{"compound": "amorphous ternary oxide containing indium and zinc in a mole ratio of 1 to 3", "system": "In atom (neighbours O at 2.03, 2.08, 2.09 and 2.11 Å; nearest metal Zn at 2.98 Å; 2.65 Å from the defect) at interstitial H (charge 0; as H on metal; nearest metals Zn at 1.7 Å, Zn at 1.9 Å, In at 2.1 Å, In at 2.7 Å and Zn at 3.1 Å)", "method": "HSE06 on r²SCAN geometries", "remark": "a learned potential made the glass; the structure isn't a minimum in HSE06; this method's Ga and In couplings were 30 to 70% too small in two measured radicals; the isotropic part lacks core polarization; this form is never the stable one in HSE06", "isotropic hyperfine constant A_iso of ¹¹⁵In [MHz]": -57.8, "¹¹⁵In hyperfine coupling tensor principal component (smallest in magnitude) [MHz]": -55.9, "¹¹⁵In A-tensor principal value (middle by absolute value) [MHz]": -57.8, "¹¹⁵In hyperfine interaction along the principal axis of strongest coupling [MHz]": -59.6}
{"compound": "lanthanum- and germanium-doped Pca2_1 ZrO2 with the two dopants on 6.25% and 3.12% of the cation sites respectively and 1.56% of the O sites vacant for charge compensation", "system": "cell relaxed to zero stress, single Zr29La2GeO63 SQS, lowest-energy polarization inversion path found with no imposed uniformity, 32 f.u.", "method": "r²SCAN+rVV10", "remark": "not checked against measurements; its saddle is one of uniform reversal", "energy barrier to polarisation reversal, ΔEb [meV per formula unit]": 20.3}
{"compound": "amorphous indium gallium zinc oxide with an atomic ratio of In:Ga:Zn = 1:2:1", "system": "O atom (bonded to 2 In and 2 Zn; 3.88 Å from the defect) at interstitial H (charge -1; as a hydroxyl; nearest metals Ga at 2.3 Å, In at 2.5 Å, Ga at 2.6 Å, In at 2.8 Å and Ga at 2.9 Å)", "method": "r2SCAN", "remark": "such values missed their lab check; a learned potential made the glass; it may ionize in a larger cell; metals trap two of the electrons, and in HSE06 such forms are almost never as stable as charge +1; includes a lasting rearrangement of the glass", "nuclear quadrupole coupling constant C_Q of ¹⁷O [MHz]": 1.68, "quadrupolar asymmetry": 0.85}
{"compound": "4H-SiC", "space_group": "P63mc", "system": "point defect B_Si, lowest-energy structure taken separately for each charge", "method": "HSE06", "remark": "it may have changed its form; not checked against measurements", "(0/-1) charge transition level above the VBM at -2% biaxial strain in the (001) plane [eV]": 0.255}
{"compound": "Ge", "space_group": "P63/mmc", "system": "Ga_Ge at the (0001) I3 (T2) stacking fault, net charge -1 e", "method": "r²SCAN (VASP)", "Bader charge of Ga at the site nearest the fault plane [e]": 0.3, "minimum Ga–Ge separation for the site nearest the fault plane [Å]": 2.423, "distance of the Ga atom from its nominal position when occupying the site nearest the fault plane [Å]": 0.00, "Bader charge on Ga in the bulk-like region far from the fault [e]": 0.3, "shortest Ga–Ge bond length far from the fault [Å]": 2.425, "distance of the Ga atom from its ideal site in the bulk-like region far from the fault [Å]": 0.00}
{"compound": "biaxially strained H-covered Si(001)-(2×1), ε = −3.0%", "system": "reaction Si2H6(g) + H* → SiH3* + SiH4(g) (exchange with a surface group; the molecule's Si atom gives one of its own H atoms to the leaving group, and takes the surface's) at a surface Si atom, cell cross-section 2.22 nm² parallel to the surface", "method": "transition-state theory on HSE06-D3(BJ)//r²SCAN+rVV10", "remark": "not checked against measurements", "base-10 logarithm of the per-site rate (s⁻¹, per free site) of barrier crossing from the gas at 1 Torr and 400 °C": -8.0, "base-10 logarithm of the per-site rate (s⁻¹, per free site) of barrier crossing from the gas at 1 Torr and 600 °C": -5.5, "base-10 logarithm of the per-site rate (s⁻¹, per free site) of barrier crossing from the gas at 1 Torr and 800 °C": -3.9, "base-10 logarithm of the per-site rate (s⁻¹, per free site) of barrier crossing from the gas at 1 Torr and 1000 °C": -2.8, "log10(k/s⁻¹) from the adsorbed state at 400 °C": -0.7, "log10(k/s⁻¹) from the adsorbed state at 600 °C": 2.4}
{"compound": "HfSi2", "space_group": "Cmcm", "system": "point defect V_Si, 4c silicon site, first neighbor another silicon atom 2.39 Å away", "method": "LAK + defect scattering theory", "remark": "not checked against measurements; may not be converged with the cell's size", "direction-averaged residual resistivity per atomic percent in the dilute limit [μΩ cm per at.%]": 30.5}
{"compound": "Cu", "space_group": "Fm-3m", "system": "substitutional-interstitial Ti-O pair (Ti on the Cu site), 108-site supercell, pair separation 4.12 Å, 1 common host neighbor, O coordinated by 6 Cu", "method": "PBEsol on rescaled r²SCAN geometries", "remark": "not checked against measurements", "Eb (positive if bound) [eV]": 0.040}
{"compound": "the reaction CCO* → C2* + O* on W(110)", "method": "harmonic transition-state theory on RPBE//rev-vdW-DF2", "log10 kf(200 °C) in s⁻¹": 4.9, "log10 kf(300 °C) in s⁻¹": 6.3, "log10 kf(400 °C) in s⁻¹": 7.2, "log10 of the reverse rate constant in s⁻¹ at 300 °C, per site at unit coverages": -11.9}
{"compound": "amorphous InGaZnO4 (cooled at 3 K/ps)", "system": "O atom (bonded to 2 In and 2 Ga; 2.78 Å from the defect) at an O vacancy holding one H (charge -1; as H on metal; the missing O was bonded to 3 Ga; nearest metals Ga at 1.9 Å, Ga at 2.4 Å, Ga at 2.5 Å, Ga at 2.7 Å and Zn at 3.4 Å)", "method": "HSE06 on r²SCAN geometries", "remark": "such values missed their lab check; a learned potential made the glass; it may ionize in a larger cell; metals trap two of the electrons, and in HSE06 such forms are almost never as stable as charge +1", "nuclear quadrupole coupling constant C_Q of ¹⁷O [MHz]": 3.78}
{"compound": "Si(001)-(2×1):H surface, apart from the reacting sites", "system": "reaction GeCl4(g) → GeCl3* + Cl* (dissociative adsorption; GeCl3 goes to the Si atom and Cl to the Ge atom) at neighbouring atoms of two dimers in one row (bare Si and bare Ge), cell cross-section 2.36 nm² parallel to the surface", "method": "r²SCAN+rVV10", "ZPE shift of the forward reaction barrier, from the adsorbed state [eV]": -0.01, "ΔE_ZPE of the TS with respect to the separated reactants [eV]": 0.00, "ZPE shift of the initial-state adsorption energy (before reaction) [eV]": 0.01, "zero-point energy correction to the reaction energy from the separated reactants to the product [eV]": 0.03}
{"compound": "Ti(NH3)F2* → Ti(NH2)F2* + H* on N/Ti-terminated TiN(100)", "method": "RPBE//rev-vdW-DF2", "remark": "the barrier may be too low, as DFT didn't follow the whole path", "intrinsic activation energy of the surface step, from the adsorbed reactant [eV]": 0.72}
{"compound": "amorphous ternary oxide containing indium and zinc in a mole ratio of 1 to 1", "system": "In atom (bonded to 6 O; 3.18 Å from the defect) at an O vacancy holding two H (charge +2; as one H on metal and a hydroxyl; the missing O was bonded to 2 In and 1 Zn; nearest metals Zn at 1.9 Å, In at 2.0 Å, In at 2.3 Å, In at 3.2 Å and In at 3.4 Å)", "method": "r2SCAN", "remark": "such values missed their lab check, which had only other elements; a learned potential made the glass", "quadrupole coupling constant C_Q of ¹¹⁵In [MHz]": -268, "quadrupolar asymmetry": 0.70}
{"compound": "1H-WS2 monolayer, free-standing, with one top-side S point vacancy and one Bi atom", "system": "adsorbed state reached from the upper face, periodic substrate layer of 80 atoms", "method": "r²SCAN+rVV10", "energy of the highest occupied state referenced to the atom-side vacuum level [eV]": -5.57, "LUMO energy relative to the vacuum level on the atom's side [eV]": -5.25}
{"compound": "α-quartz SiO2", "system": "point defect N_O, M_tot = 1 μ_B at q = 0, M_tot = 0 μ_B at q = -1", "method": "r2SCAN", "remark": "such energies were too low in their lab check", "vertical emission energy for radiative electron capture at charge state 0 [eV]": 2.41, "vertical photoionization energy for electron emission from charge state -1 [eV]": 4.94, "vertical PL energy, valence band hole captured by the defect at q = -1 [eV]": 1.67, "E_opt (vertical), hole photoionization to the valence band from charge 0 [eV]": 4.20}
{"compound": "a 3-atom Bi cluster on bare monoclinic HfO2(-111)", "system": "unreacted with the surface", "method": "r²SCAN+rVV10", "remark": "this method missed its lab check; the heaped form may be barely stable, or a saddle", "energy of the heaped or upright form less the flat-lying form [eV]": 1.30}
{"compound": "Co", "space_group": "Fm-3m", "system": "pair of oxygen interstitials, 108-site supercell, pair separation 4.30 Å, no common host neighbors, each O coordinated by 6 Co, ferromagnetic alignment", "method": "r2SCAN", "remark": "not checked against measurements; r2SCAN overstates cobalt's moment", "Eb (positive if bound) [eV]": 0.018}
{"compound": "gas-phase dissociative ionization e⁻ + Si(NMe2)3(OiPr) → Si(NMe2)2(OiPr) + NMe2⁺ + 2 e⁻", "method": "ωB97M-V//ωB97X-D3(BJ)", "remark": "not checked against measurements; a ground state's spin is unsure; the ion is taken intact, though it has a lower isomer", "thermochemical onset at 0 K [eV]": 13.21}
{"compound": "breaking of the Ti-O bond in a cluster model of TiO2, Ti(OH)3-OTi(OH)3, on reaction with HCl in the aqueous phase", "system": "route starting with metal binding of the new group, in 1 M pre-associated etchant with 3 extra explicit solvent waters", "method": "ωB97M-V/C-PCM//B3LYP-D4", "remark": "this method missed its lab check; includes the metal's uptake of water; the metal may hold too few waters; forms with a further bridge, which can be much lower, were left out", "G(product complex) − G(separated reactants) at 25 °C [kJ/mol]": 26.1}
{"compound": "gas-phase dissociation PCl2(OiPr) → PCl2 + OiPr", "method": "CCSD(T)//ωB97X-D3(BJ)", "remark": "not checked against measurements", "bond cleavage energy at 0 K [eV]": 3.91}
{"compound": "reactant complex (RC) of the protolysis MoO2Cl2(g) + H2O2(g) → MoO2(OOH)Cl(g) + HCl(g)", "system": "singlet state", "method": "ωB97X-D3(BJ)", "Mo-Cl bond length (bond that breaks during the reaction) [Å]": 2.27, "Mayer bond order of the reaction's scissile Mo–Cl bond": 0.95, "H-O bond length (bond that breaks during the reaction) [Å]": 0.97, "Mayer bond order of the reaction's scissile H–O bond": 0.95, "Mo–O separation for the bond created by the reaction [Å]": 2.55, "Mo-O MBO (bond formed on reaction)": 0.23}
{"compound": "rock salt YS", "space_group": "Fm-3m", "system": "monocrystalline with (001) top facet, current flow in the plane of that facet and normal to [110], zero surface specularity", "method": "r²SCAN + a Boltzmann size-effect model", "remark": "not checked against measurements; its bulk resistivity comes from a calculation that missed its lab check", "ρ_film (5 nm, 295 K) [μΩ-cm]": 30.6, "ρ_film (10 nm, 295 K) [μΩ-cm]": 27.0, "ρ_film (20 nm, 295 K) [μΩ-cm]": 25.2}
{"compound": "CH2CCHC(CH2)O(ads) on Mo(111)", "method": "rev-vdW-DF2", "adsorbate net charge from Bader charge analysis [e]": -1.75, "work function change upon adsorption at one adsorbate per 1.2 nm² [eV]": -0.25, "highest harmonic vibrational frequency of the adsorbate [cm^-1]": 3080}
{"compound": "bare Ru(0001)", "system": "MoCl5 adsorbed on a full inhibitor layer of butanal (bound by butanal → C4H7O* + ½ H2; 3.8 per nm²), less one molecule per cell,, 1.57 nm² cell", "method": "optB88-vdW//r²SCAN+rVV10", "remark": "not checked against measurements; the inhibitors move aside, over an unknown barrier", "adsorption energy for molecular (undissociated) adsorption, negative if favorable [eV]": -3.72}